Simulation summary

BaHgAsH [P4/nmm, #129] | HSE06 (remark: doubtful: it relaxed to a cell whose proportions differ from the given one's by over 8%) | volume: 23.1 Å³/atom
Ta2NbSi6 [C222] | TPSS | formation enthalpy: -0.57 eV per atom
Ca2Al2Se5 [P-3m1, #164], +0.5% biaxial strain in the (0001) plane | rVV10 | strain energy per atom: 0.371 meV atom⁻¹ | average in-plane stress (tensile positive): 0.442 GPa
MoCuNi2 [I4/mmm, #139] | WC | volume: 11.8 Å³/atom
NiAg4Sn [C2/m, #12] | MACE-MPA-0 (machine-learned potential) (remark: doubtful: it relaxed to a cell whose proportions differ from the given one's by over 8%) | formation enthalpy: 0.07 eV per atom
TiGe2 [I4/mmm, #139] | r2SCAN | ρ: 6.655 g/cm^3 | mean nearest-neighbor separation: 2.753 angstrom | a: 3.361 angstrom | lattice parameter c: 8.529 angstrom | ⟨d⟩ from the Ti site to its 10 NNs: 2.778 angstrom [lab value: TiGe2 (TiSi2 type, Fddd): density 6.69 g/cm³ (X-ray)]
TiSiC2 [R3m, #160], -1% uniaxial strain along [0001] | WC | volume: 11.5 Å³/atom
TiV2C [Cmcm] | HSE06 | N(E) within ~0.2 eV of EF: 0.462 states/eV per atom
Cd3Mg2SSe4 [R3m] | r2SCAN | calculated electronic band gap: 1.53 eV
NaGeO6I [P312], -2% biaxial strain in the (0001) plane | HSE06 | (0001) out-of-plane strain: 1.339 %
LuTaO4 [I4_1/a, #88] | r2SCAN | formation enthalpy: -3.54 eV per atom
Cs4BeAs2 [R-3m, #166] | PBEsol | elastic tensor component C13: 5.81 GPa | elastic tensor component C33: 33.22 GPa | elastic tensor component C44: 4.73 GPa | VRH Poisson's ratio: 0.300 | aggregate compressional wave velocity VP: 2.396 km s⁻¹ | vt (polycrystal): 1.280 km s⁻¹